When TaSr3KO6 in R-3c is calculated with r2SCAN, the density is 5.71 g/cm³, the decomposition energy ΔE_d (compound minus competing phases) is 22 meV per atom and the energy of cohesion is 5.81 eV per atom.
When MgThGe in Pnma is calculated with r2SCAN, the magnetic moment is 0.0 μB per atom.
We ran r2SCAN with spin-orbit coupling on ZrInS3Cl in P21/m and found that its VB-edge spin splitting Δ_v from r2SCAN is 0.000 meV, its valence-band-edge Rashba constant calculated with r²SCAN is 0.00 eV Å, its r²SCAN spin-splitting energy ΔE at the CBM is 0.000 meV, its r2SCAN Rashba coefficient α_R at the CBM is 0.00 eV Å and its valence-band-edge valley splitting calculated with r²SCAN is 0.000 meV.
When NiSc2 in I4/mcm is calculated with r2SCAN, the maximum local magnetic moment is 0.25 Bohr magnetons, the saturation magnetization is 0.21 T, the spin polarization ratio at the Fermi energy (absolute value) is 40 % and the min(E_non-FM) − E_FM is 13 meV per magnetic atom.